DFT results

Q: What does DFT (r2SCAN) give for a (201)-oriented surface of magnesium bismuthate (P4₂/mnm, No. 136) (O termination above Bi, O, O and Mg)?
A: The displacement of surface oxygen atoms away from the middle of the slab is 0.10 Å.

Q: What does r2SCAN+rVV10 give for a (101)-oriented surface of VTe₄ (P4/mcc, No. 124) (Te termination above Te and V, from the bulk band edges)?
A: The electron affinity (EA) is 4.76 eV.

Task: estimate the r2SCAN+rVV10 with HSE06 band edges result for vanadium substituting for zirconium in beta-zirconium nitride bromide.
Answer: (+1/0) donor level above the valence band 1.57 eV, (+1/0) donor level below the conduction band 0.80 eV, (0/-1) acceptor level above the valence band 1.60 eV and (0/-1) acceptor level below the conduction band 0.76 eV

Q: What does r2SCAN+rVV10 give for Pt and Se on each other's sites in 1T-PtSe2 (P-3m1) (charge: 0)?
A: The energy required to interchange two atoms on nearby lattice sites is 2.73 eV.

Task: estimate the hybrid DFT (HSE06) result for N_S in SrMg₂S₃ (P3̄m1, No. 164) (site 2d at 1/3 2/3 0.8).
Answer: (+3/+2) triple donor level above the valence band 0.14 eV, (+3/+2) triple donor level below the conduction band 3.40 eV, (0/-1) acceptor level above the valence band 0.99 eV and (0/-1) acceptor level below the conduction band 2.54 eV

Task: estimate the r2SCAN with HSE06 band edges result for N on O's site in AgAlO2 (Pna21) (site 4a at 0.12 0.17 0.44, in equilibrium with the phases into which the crystal would decompose).
Answer: ΔH_f (E_F = E_VBM + E_g/2) 5.18 eV

Q: What does hybrid DFT (HSE06) give for FeSi2O6 (C2/c)?
A: The calculated monolayer bandgap E_g is 2.82 eV.

Task: estimate the r2SCAN+rVV10 with HSE06 band edges result for v_Al in InGaAlSb₃ (Imm2, No. 44).
Answer: (-2/-3) triple acceptor level above the valence band 0.57 eV and (-2/-3) triple acceptor level below the conduction band 0.38 eV

Q: What does hybrid DFT (HSE06) give for a (100)-oriented surface of Gd₄GeO₈ (Pnma, No. 62) (2 O termination above Gd and Ge, from the bulk band edges)?
A: The IP is 6.41 eV.

Q: What does r2SCAN+rVV10 with HSE06 band edges give for Teᵢ in rock-salt lead(II) telluride (remark: further charges may be stable)?
A: The (+2/0) transition level above the valence band is 0.19 eV and the (+2/0) transition level below the conduction band is 0.96 eV.

Task: estimate the r2SCAN with HSE06 band edges result for Tm on Tb's site in TbErAg2Se4 (Cmm2) (in the growth that favours it most).
Answer: energy of formation for net charge 0 with the electron chemical potential at the VBM 0.02 eV

Q: What does DFT (r2SCAN) give for neutral v_O in strontium orthoborate (R3̄c, No. 167) (O-rich)?
A: The formation energy of the unrelaxed defect is 6.78 eV and the ΔM_tot is 0.0 μB.